First-principles data

Crystal, Symmetry, expt., Theory, Result
2H-BaMnO3, P63/mmc, "BaMnO3 (β, hexagonal, P63/mmc): density = 6.11 g/cm³ (X-ray density)", r2SCAN+U, ρ 5.83 g/cc; formation energy ΔEcp relative to the most competing phases -25 meV per atom
Ag7Br7Cl2O2Y2, P4/nmm, -, r2SCAN meta-GGA, ρ 5.99 g/cc; formation energy ΔEcp relative to the most competing phases 22 meV per atom; atomization energy per atom 3.63 eV/atom
Os7Pr22ThTl4, Cmc21, -, r2SCAN meta-GGA, ρ 9.05 g/cc; formation energy ΔEcp relative to the most competing phases 21 meV per atom; electronic density of states at the Fermi level N(EF) 0.90 per eV per atom
BeCd2ZnAs8, P1, -, r2SCAN+rVV10, ρ 5.21 g/cc; formation energy ΔEcp relative to the most competing phases 53 meV per atom; atomization energy per atom 2.85 eV/atom